Computed values

[r2SCAN ΔSCF] zinc blende gallium arsenide, H_i–Zn_Ga complex, charge 0, atom: As with 1 Zn at 2.38 Å and 3 Ga at 2.44 Å, 2.4 Å from the defect (remark: such values missed their lab check; one k-point can split like atoms by about 0.3 eV): core-level As 3d binding-energy shift (relative to the perfect crystal) = -0.20 eV, initial-state part of the As 3d shift (relative to the perfect crystal) = -0.23 eV, final-state (screening) part of the As 3d shift (relative to the perfect crystal) = 0.03 eV
[r2SCAN ΔSCF on HSE06 geometries] Al2O3 on Ga-terminated GaAs(001), As atom (bonded to 3 Ga at 2.37 to 2.46 Å and 1 Mg at 2.50 Å; bonded to the added Mg; 2.2 Å into the GaAs from the interface) at a Ga dangling bond (backed by two As and one O) with Mg in place of the Ga (charge 0; at the interface) in a stack (remark: atoms' shifts narrowly missed their lab check; one small model of the interface; includes a wider rearrangement of the stack; atoms move off their sites; the defect has rebonded away from its first site): core-level As 3d binding-energy shift (relative to the mean line inside the GaAs without the defect) = -0.68 eV
[PBEsol ΔSCF on r2SCAN geometries] zinc blende boron arsenide, Be_B, charge -1, atom: As with 3 B at 2.06 Å and 1 Be at 2.13 Å, 2.1 Å from the defect (remark: such values missed their lab check; one k-point can split like atoms by about 0.3 eV): core-level As 3d binding-energy shift (relative to the perfect crystal) = -0.99 eV
[PBEsol ΔSCF on r2SCAN geometries] zinc blende aluminum arsenide, Vac_As–Te_As complex, charge 0, atom: As with 4 Al at 2.44 to 2.46 Å, 4.1 Å from the defect (remark: such values missed their lab check; one k-point can split like atoms by about 0.3 eV): core-level As 3d binding-energy shift (relative to the perfect crystal) = -0.18 eV
[PBEsol ΔSCF on r2SCAN geometries] CuAu-type InGaAs2, Vac_As–Zn_Ga complex, In and Ga in alternate (001) planes (the real alloy is mostly random), charge +2, atom: As with 1 Zn at 2.40 Å, 1 Ga at 2.45 Å and 2 In at 2.61 to 2.64 Å, 2.4 Å from the defect (remark: such values missed their lab check; one k-point can split like atoms by about 0.3 eV): core-level As 3d binding-energy shift (relative to the perfect crystal) = 0.21 eV